Computed values

We ran r²SCAN on Cd2Hg4TeS3Se2 (P1) and found that its energy of formation is -0.39 eV per atom.
When Cr6AlGe (Pm-3) (on the lattice of Mo6AlGe) is calculated with MACE-MPA-0 (machine-learned potential), the lowest optical phonon at the zone centre (negative if imaginary) is 55.34 cm⁻¹.
We ran LDA on AlPGeS (P3m1) and found that its bulk modulus is 35 GPa.
When HfNb3Ru2N6 (P3m1) is calculated with r²SCAN, the volume is 10.9 Å³ per atom.
When BeCu2SnTe4 (I-42m) is calculated with PBEsol, the volume is 26.3 Å³ per atom.
When MnNbPt2 (P4/mmm) is calculated with LDA (VWN), the density of states within about 0.2 eV of the Fermi level is 0.389 states/eV per atom, the mean Fermi velocity is 4.366 10⁵ m/s, the spin polarisation near the Fermi level is -64.02 % and the largest spin moment on one atom is 2.533 μB.
We ran HSE06 on WMoNiAl (F-43m) and found that its lowest optical phonon at the zone centre (negative if imaginary) is 161.1 cm⁻¹.
We ran PBEsol on ZrAuIn (Cmcm) and found that its density of states within about 0.2 eV of the Fermi level is 0.447 states/eV per atom and its energy relative to the F-43m structure is 70.13 meV/atom.
When Cd5STe4 (I-4) is calculated with HSE06, the energy of formation is -0.62 eV per atom.
We ran rVV10 on WSnSSe3 (Pmn2_1) and found that its volume is 24.4 Å³ per atom.
When Au2Ge2BiSb (Pm) (+1% uniaxial strain along [001]) is calculated with PBEsol, the density of states within about 0.2 eV of the Fermi level is 0.444 states/eV per atom.
When SnBiTe3 (R-3) is calculated with PET-OMat-S+D3(BJ) (machine-learned potential), the bulk modulus is 24 GPa.
When Rb2Li2OBr2 (I4/mmm) is calculated with PBEsol (remark: without LO-TO splitting), the top optical phonon is 423 cm⁻¹.
We ran r²SCAN on Ni5Pd (R32) and found that its density of states within about 0.2 eV of the Fermi level is 1.321 states/eV per atom, its spin polarisation near the Fermi level is -78.65 % and its largest spin moment on one atom is 0.799 μB.
When Ni6HfAl (P-6m2) is calculated with MACE-MPA-0 (machine-learned potential), the energy of formation is -0.43 eV per atom.
We ran PBEsol on MoGe2C3 (P3m1) and found that its bulk modulus is 196 GPa.
We ran PBEsol on FeCo2Zn (Fm-3m) and found that its bulk modulus is 206 GPa.
When Mg2CdSe3 (Cmc21) is calculated with PBEsol, the highest zone-centre vibration of the computed cell is 282.6 cm⁻¹.
When Rh2ZnIn (P4/mmm) (+1% biaxial strain in the (110) plane) is calculated with PBEsol (remark: without LO-TO splitting), the top optical phonon is 212 cm⁻¹.
When Al2Si2SO5 (Cm) is calculated with HSE06, the highest zone-centre vibration of the computed cell is 905.3 cm⁻¹ and the energy of mixing from AlSiO3 and AlSiS3 in the P-31m structure is 76.41 meV/atom.
When Ba3PtO4 (I4/mmm) is calculated with MACE-MPA-0 (machine-learned potential), the lowest optical phonon at the zone centre (negative if imaginary) is -55.77 cm⁻¹.
When NaInSe2 (I-42d) (on the lattice of NaGaSe2) is calculated with DD-r²SCANH, the calculated smallest direct gap is 3.215 eV.
When Sr2Ca2Ru4SiGe3 (I4mm) (+0.8% biaxial strain in the (001) plane) is calculated with MACE-MPA-0 (machine-learned potential), the volume is 22.3 Å³ per atom.
When YScTe (P4/nmm) is calculated with HSE12, the calculated band gap is 0.00 eV.
We ran HISS on Mg2SnSiP4 (I-4) and found that its calculated band gap is 2.61 eV.
When TaNb2AlB8 (P6/mmm) is calculated with PET-OMAD-S (machine-learned potential), the shear modulus (Hill average) is 132.7 GPa, the Young's modulus (Hill average) is 334.5 GPa, the elastic constant C11 is 521.5 GPa, the elastic constant C12 is 63.35 GPa, the elastic constant C13 is 139.6 GPa and the elastic constant C33 is 368.5 GPa.
When Ba2CuO2F2 (I4/mmm) (+1.8% shear strain between [110] and [001]) is calculated with HSE06, the lowest optical phonon at the zone centre (negative if imaginary) is 81.57 cm⁻¹.
When TaRhNiCu (I-4m2) is calculated with PBEsol+SOC, the density of states within about 0.2 eV of the Fermi level is 0.458 states/eV per atom.
When NaHgSbS4 (I-4) is calculated with LDA (remark: doubtful: it relaxed to a cell whose proportions differ from the given one's by over 8%), the lowest optical phonon at the zone centre (negative if imaginary) is 47.71 cm⁻¹.
When MnIn (P4/mmm) is calculated with PBEsol, the density of states within about 0.4 eV of the Fermi level is 0.666 states/eV per atom, the spin polarisation near the Fermi level is -26.75 %, the highest zone-centre vibration of the computed cell is 239.4 cm⁻¹ and the largest spin moment on one atom is 2.890 μB.
When RbAgBr2 (R-3m) is calculated with LDA, the volume is 27.7 Å³ per atom.
When In2As2STe5 (R3m) is calculated with HSE06, the calculated smallest direct gap is 0.943 eV.